First-principles data

Calculations on a surface Ta atom (bonded to H and 10 Ta, and to C and Al of the adsorbate; 0.1 Å above the adsorbate-free surface's top heavy atom; one of 2 alike) beside the adsorbed product of the step AlMe2* → AlMe* + Me* (earlier: AlMe3 monomer dissociates at its bond to Me) on bare Ta(110) (coverage 0.81 per nm²) with r2SCAN ΔSCF on r2SCAN+rVV10 geometries (remark: its lab check passed, but had no case like this; the product may have lower forms) yield a Ta 4f7/2 core-level binding energy relative to E_F (calibrated against one experimental peak) of 21.92 eV, a tantalum 4f7/2 core-electron binding energy shift (ΔCEBE) from the same level in the substrate of 0.36 eV, a Ta 4f7/2 XPS shift due to initial-state effects, measured from the substrate's own peak of 0.40 eV and a relaxation contribution to the Ta 4f7/2 chemical shift with respect to the substrate peak of -0.04 eV.

With PBEsol ΔSCF on r2SCAN+rVV10 geometries, we obtain for a surface Ta atom (bonded to 5 N, and to O of the adsorbate; 0.6 Å below the adsorbate-free surface's top heavy atom; one of 2 alike) beside intact adsorbed EtCOOH on bare cubic TaN(100), distorted (coverage 0.65 per nm²) (remark: its lab check passed, but had no case like this; the thin slab distorts; the surface is metastable, as it has a lower form; the slab is probably too thin, so it may be 0.4 eV off; its calibration, in a metal, may not carry over; at best metastable, as a reacted form is lower) a Ta 4f7/2 core-level binding energy relative to E_F (calibrated against one experimental peak) of 23.72 eV.